Calculated properties

Compound & Symmetry & System & Theory & r_min(Ta–O), charge state q = +1 [Å] & Magnitude of the Ta displacement from its lattice site for defect charge +1 [Å] & r_min(Ta–O), charge state q = 0 [Å] & Magnitude of the Ta displacement from its lattice site for defect charge 0 [Å] & r_min(Ta–O), charge state q = -3 [Å] & Magnitude of the Ta displacement from its lattice site for defect charge -3 [Å] \\
\hline
ZrSiO4 & I41/amd, tetragonal & tantalum atom occupying a silicon lattice site (Ta_{Si}) & DD-RSH-CAM & 1.80 & 0.00 & 1.86 & 0.00 & 1.88 & 0.21 \\